Crystal	Theory	Spacing [Å]
TiN(001) bonded to SiC(110) (zinc blende type)	r²SCAN+rVV10	2.23
Pd(111) bonded to C(110) (diamond type)	r²SCAN+rVV10	1.85
CuPd(110) on HfO2(001) (tetragonal zirconia structure)	r²SCAN+rVV10	1.97
Pt(001) bonded to ζ-Fe2N-type V$_{2}$C(110)	r²SCAN+rVV10	1.20
Na(110) bonded to C(111) (diamond type)	r²SCAN+rVV10	2.28
La(111) bonded to anti-anatase-type Mo$_{2}$N(101)	r²SCAN+rVV10	1.47
Pb(001) bonded to TaN(110) (rock salt type)	r²SCAN+rVV10	2.41
Sn(100) on ThO2(110) (fluorite structure)	r²SCAN+rVV10	2.75
Ni(111) on Ti2N(110) (anti-rutile structure)	r²SCAN+rVV10	1.48
Ni(001) on YOF(0001) (rhombohedral oxyfluoride structure)	r²SCAN+rVV10	2.09
CuPd(110) bonded to scheelite-type BaWO$_{4}$(101)	r²SCAN+rVV10	2.17
Pd(001) on Si3N4(10−10) (α-silicon nitride structure)	r²SCAN+rVV10	1.58